DFT results

Task: estimate the r2SCAN+rVV10 with HSE06 band edges result for Pd(111) on Ga2O3(01−12) (corundum structure).
Answer: electron barrier 1.84 eV
As measured, Pd on Ga2O3 (β) has a Schottky barrier for electrons of 1.28 eV (single crystal, (010) face, 300 K, C-V).

Q: What does HSE06+SOC give for the AlAsP (P fraction 0.9375)/GaP interface grown on GaP(001)?
A: The electron barrier from the first layer into the second is 0.614 eV, the hole barrier from the first layer into the second is -0.531 eV, the computed first layer's gap is 2.14 eV and the computed second layer's gap is 2.22 eV.

Q: What does r2SCAN+rVV10 give for orthorhombic Nb3B4(001) on top of hexagonal WC(10-10)?
A: The work of separation is 5.07 J/m², the shortest distance across is 2.04 Å and the contact potential is -1.39 eV.

Task: estimate the r2SCAN+rVV10 result for orthorhombic SrSnO3(001) on top of tetragonal CuInS2(110).
Answer: work of separation 1.29 J/m², shortest distance across 2.17 Å and interface dipole -0.488 eV

Task: estimate the r2SCAN+rVV10 with HSE06 band edges result for Mo0.75W0.25Te2/WSeS bilayer (remark: this method failed a lab check: barrier for holes).
Answer: hole barrier from the lower sheet into the upper -0.847 eV

Q: What does r2SCAN+rVV10 give for MoSe2 on Bi2Se3?
A: The binding energy is 15.3 meV/Å², the spacing is 3.46 Å and the interface dipole is -0.0440 eV.

Q: What does HSE06+SOC give for the AlSb/AlAsSb (Sb fraction 0.75) interface grown on GaSb(001)?
A: The electron barrier from the first layer into the second is -0.183 eV, the hole barrier from the first layer into the second is 0.107 eV, the computed first layer's gap is 1.46 eV and the computed second layer's gap is 1.38 eV.

Task: estimate the r2SCAN+rVV10 with HSE06 band edges result for P-3m1 Nd2O2S(0001) on F-43m GaAs(111)A, fit 2 (remark: 4f levels left out).
Answer: valence offset (film less substrate) -2.21 eV and conduction offset (film less substrate) 0.377 eV

Q: What does r2SCAN+rVV10 give for hexagonal Ru7B3(0001) on top of hexagonal Ti(0001)?
A: The work of separation is 6.12 J/m², the shortest distance across is 2.41 Å and the contact potential is -0.0335 eV.

Task: estimate the r2SCAN+rVV10 result for P63/mmc MoTe2(0001) on F-43m InP(100).
Answer: work of separation 0.334 J/m², shortest distance across 3.19 Å and interface dipole -0.344 eV

Q: What does r2SCAN+rVV10 with HSE06 band edges give for Ibam Na3AgO2(110) on I-42m Cu2CdSiTe4(001)?
A: The valence offset (film less substrate) is -0.340 eV and the conduction offset (film less substrate) is 0.815 eV.

Q: What does r2SCAN+rVV10 give for Fd-3m NdMg2(100) on Fm-3m HfN(100)?
A: The work of separation is 2.06 J/m², the shortest distance across is 2.28 Å and the contact potential is 0.936 eV.

Task: estimate the HSE06+SOC result for the ZnCdSe (Zn fraction 0.0625)/Zn0.125Cd0.8125Mg0.0625Se interface grown on Zn0.125Cd0.875Se(001).
Answer: electron barrier from the first layer into the second 0.0981 eV, hole barrier from the first layer into the second 0.0575 eV, computed first layer's gap 1.41 eV and computed second layer's gap 1.56 eV

Task: estimate the HSE06+SOC result for the GaN/AlGaN (Al fraction 0.125) interface grown on GaN(0001).
Answer: electron barrier from the first layer into the second 0.155 eV, computed first layer's gap 3.22 eV and computed second layer's gap 3.47 eV

Task: estimate the r²SCAN result for the (100) surface plane of EuOsSi2 in P21/m, no. 11.
Answer: work function 2.7 eV

Q: What does r²SCAN give for CaLa5Te8 in I-4, no. 82?
A: The density is 6.37 g/cm³, the energy above competing phases is 23 meV/atom, the cohesive energy is 4.71 eV/atom and the states at Fermi level is 0.59 per eV per atom.

Q: What does r2SCAN+rVV10 give for MoSeTe/Mo0.75W0.25S2 bilayer?
A: The binding energy is 17.7 meV/Å², the spacing is 3.66 Å and the interface dipole is -0.110 eV.

Task: estimate the r2SCAN+rVV10 with HSE06 band edges result for a fcc Pd(110) contact to orthorhombic ScAlN2(110) [wurtzite (10-10)] (remark: this method failed a lab check: a barrier's change between two metals on one substrate).
Answer: electron barrier 2.59 eV and hole barrier 1.62 eV

Task: estimate the r2SCAN+rVV10 result for cubic TiN(100) on top of hexagonal AlN(10-10) (remark: this method failed a lab check: work of separation).
Answer: work of separation 1.48 J/m²

Q: What does r2SCAN+rVV10 give for Au(111) on TiC(001) (rock salt structure)?
A: The work of separation is 1.83 J/m², the work of adhesion (at most twice the metal's surface energy) is 1.83 J/m², the contact angle is 60.3 degrees and the spacing is 2.28 Å.

Q: What does r2SCAN+rVV10 with HSE06 band edges give for a cubic HoTe(100) contact to monoclinic Ga2O3(100) (remark: this method failed a lab check: a barrier's change between two metals on one substrate; 4f levels left out)?
A: The electron barrier is 0.0346 eV and the hole barrier is 4.13 eV.

Q: What does r2SCAN+rVV10 give for 1L-WS2 on a Ru(10-11) electrode?
A: The unrelaxed work of separation is 1.52 J/m², the spacing is 2.13 Å, the work function of the contact is 5.06 eV and the change of vacuum level on adding the sheet is -0.424 eV.

Task: estimate the r2SCAN+rVV10 with HSE06 band edges result for P63/mmc CuScO2(11-22) on Fd-3m Si(110), fit 4.
Answer: valence offset (film less substrate) -1.05 eV and conduction offset (film less substrate) 1.48 eV

Q: What does r2SCAN+rVV10 give for tetragonal BaMoO4(001) on top of rhombohedral AgScO2(0001)?
A: The work of separation is 0.689 J/m², the shortest distance across is 2.17 Å and the interface dipole is -0.427 eV.